formula	symmetry	case	theory	remark	result
4H-silicon carbide	-	Ga replacing Si complexed with Ga replacing Si, 4H polytype, charge -1, spin 1/2, on the hexagonal site of Si and the hexagonal site of Si, about Cs symmetry, nucleus: Si with 4 C at 1.85 to 1.90 Å, 3.56 Å from the atom with the most spin, mean of 2 alike	PBEsol on HSE06 geometries	-	spin-up minus spin-down electron count in the atom's Voronoi cell 0.001 electrons
HfO2	Pca21	Sc on Hf's site next to interstitial H, charge -1, spin 1/2, about C1 symmetry, nucleus: Hf with 7 O at 2.03 to 2.27 Å, 4.71 Å from the atom with the most spin	PBEsol on HSE06 geometries	this charge is never the stable one; the electron may be partly the host's own	spin-up minus spin-down electron count in the atom's Voronoi cell 0.007 electrons
alpha-gallium nitride	-	Ge replacing Ga complexed with Mn replacing Ga, charge 0, spin 5/2, about C1 symmetry, nucleus: Mn with 4 N at 2.06 to 2.11 Å, part of the defect and with the most spin	r²SCAN on HSE06 geometries	-	spin-up minus spin-down electron count in the atom's Voronoi cell 4.480 electrons
ordered Hf0.5Zr0.5O2	Pc, No. 7	Mn replacing Hf, polar orthorhombic phase, Hf and Zr in alternate (001) planes, charge -2, spin 5/2, about C1 symmetry, nucleus: Hf with 7 O at 2.05 to 2.28 Å, 3.69 Å from the atom with the most spin	hybrid DFT (HSE06)	-	spin-up minus spin-down electron count in the atom's Voronoi cell 0.005 electrons; integrated d spin density inside the atomic PAW sphere 0.005 electrons
wurtzite zinc oxide	-	Ag replacing Zn complexed with Sn replacing Zn, charge +2, spin 1/2, about C1 symmetry, nucleus: Zn with 4 O at 1.96 to 1.98 Å, 3.47 Å from the atom with the most spin	hybrid DFT (HSE06)	-	spin-up minus spin-down electron count in the atom's Voronoi cell 0.004 electrons; site-projected net spin of s character (PAW sphere) -0.001 electrons; integrated d spin density inside the atomic PAW sphere 0.006 electrons
diamond cubic silicon	Fd-3m, No. 227	substitutional Au impurity complexed with a substitutional Ge impurity, charge 0, spin 3/2, about C3v symmetry, nucleus: Si with 4 Si at 2.35 to 2.36 Å, 6.02 Å from the atom with the most spin, mean of 3 alike	DD-PBE0 on HSE06 geometries	the ground state is unsure	spin-up minus spin-down electron count in the atom's Voronoi cell 0.034 electrons
alpha-alumina	R-3c, No. 167	F replacing O complexed with Hf replacing Al, charge +1, spin 1/2, about C1 symmetry, nucleus: F with 2 Al at 1.77 to 1.96 Å and 1 Hf at 2.10 Å, part of the defect, 2.1 Å from the atom with the most spin	hybrid DFT (HSE06)	-	spin-up minus spin-down electron count in the atom's Voronoi cell 0.100 electrons; site-projected net spin of s character (PAW sphere) 0.003 electrons; l = 1 component of the spin population in the atom's PAW sphere 0.027 electrons
diamond-cubic germanium	-	Bi–vacancy pair, at the measured lattice, charge 0, spin 1/2, about Cs symmetry, nucleus: Ge with 4 Ge at 2.44 to 2.46 Å, 4.18 Å from the atom with the most spin, mean of 2 alike	DD-PBE0 on HSE06 geometries	probably depends on the cell's size; sensitive to the k-mesh	spin-up minus spin-down electron count in the atom's Voronoi cell 0.017 electrons
zinc-blende gallium phosphide	-	Sn replacing P, charge 0, spin 1/2, about C1 symmetry, nucleus: P with 4 Ga at 2.33 to 2.37 Å, 3.97 Å from the atom with the most spin	r²SCAN on HSE06 geometries	-	spin-up minus spin-down electron count in the atom's Voronoi cell 0.033 electrons
hexagonal La2O3	P-3m1	Al on La's site next to Sr on La's site, charge 0, spin 1/2, about C1 symmetry, nucleus: La with 7 O at 2.33 to 2.70 Å, 2.63 Å from the atom with the most spin	PBEsol on HSE06 geometries	a lower, rearranged state exists	spin-up minus spin-down electron count in the atom's Voronoi cell 0.012 electrons
wurtzite AlN	P63mc	Si on Al's site next to interstitial N, charge +1, spin 1/2, about Cs symmetry, nucleus: Al with 5 N at 1.90 to 2.17 Å, 2.17 Å from the atom with the most spin	r²SCAN on HSE06 geometries	-	spin-up minus spin-down electron count in the atom's Voronoi cell -0.003 electrons